r2SCAN+rVV10 gives a C atom (in C2H5Zn; bonded to 2 H, C and Zn) of the adsorbed product of the step O-SiMe3* + ZnEt2 → O-ZnEt* + SiMe3Et (earlier: SiMe3(NMe2) binds at O-H and loses NMe2 as HNMe2) on α-cristobalite SiO2(101) with 4.9 single silanols per nm² (coverage 0.61 per nm²) (remark: the product may have lower forms) a length of the shortest carbon–hydrogen bond of 1.09 Å, a longest C–H bond of 1.10 Å, a length of the C–C bond of 1.53 Å, a length of the C–Zn bond of 1.92 Å and a z − z(top heavy atom of the adsorbate-free surface) of 2.0 Å.
r2SCAN+rVV10 predicts that a C atom (bonded to 3 H and Ga, and to Ru of the surface; one of 3 alike) of intact adsorbed GaMe3 on bare Ru(0001) (coverage 0.99 per nm²) (remark: at best metastable, as a reacted form is lower) has a length of the shortest carbon–hydrogen bond of 1.09 Å, a longest C–H bond of 1.11 Å, a length of the C–Ga bond of 2.02 Å, an adsorbate–surface C–Ru bond length of 2.56 Å and a z − z(top heavy atom of the adsorbate-free surface) of 2.6 Å.